Simulation summary

Calculations on MgZnNF in P-6m2 (-3% biaxial strain in the (0001) plane, other dimensions held) with SevenNet-0 (machine-learned potential) yield an energy relative to the unstrained cell of 23.11 meV/atom and a mean in-plane stress, positive in tension of -10.69 GPa.
Calculations on AuGaTe2 in P4/nmm (+3% biaxial strain in the (001) plane, other dimensions held) with MACE-MPA-0 (machine-learned potential) yield an energy relative to the unstrained cell of 16.58 meV/atom and a mean in-plane stress, positive in tension of 3.181 GPa.
With rigid-ion Morse (force field), we obtain for MgZn3O4 in #156 (+2% uniaxial strain along [0001]) an energy relative to the unstrained cell of 1.360 meV/atom and a uniaxial stress, positive in tension of 1.970 GPa.
Calculations on SnSiO4 in #65 (+1.5% biaxial strain in the (001) plane) with rigid-ion Morse (force field) yield an energy relative to the unstrained cell of 6.713 meV/atom and a mean in-plane stress, positive in tension of 6.934 GPa.
With PET-OMat-S (machine-learned potential), we obtain for ScIrSi3 in I4mm (+4.5% uniaxial strain along [110], other dimensions held) an energy relative to the unstrained cell of 15.75 meV/atom and a uniaxial stress, positive in tension of 6.546 GPa.
Calculations on Fe3CoNi8 in #10 (+1.5% biaxial strain in the (010) plane) with MEAM (force field) yield an energy relative to the unstrained cell of 4.284 meV/atom and a mean in-plane stress, positive in tension of 4.004 GPa.
Calculations on NbWMo in P3m1 (-1% biaxial strain in the (0001) plane) with PET-OMat-S (machine-learned potential) yield an energy relative to the unstrained cell of 3.078 meV/atom and a mean in-plane stress, positive in tension of -2.998 GPa.
With DFT-PBEsol, we obtain for Ba5Bi3 in P63/mcm (+2% uniaxial strain along [1-100]) an energy relative to the unstrained cell of 2.731 meV/atom and a uniaxial stress, positive in tension of 0.926 GPa.